First-principles data

| formula | symmetry | theory | E_form [eV/atom] |
|---|---|---|---|
| Y₄MgCr₃O₁₂ | P1̄, triclinic | r2SCAN+U | -3.2 |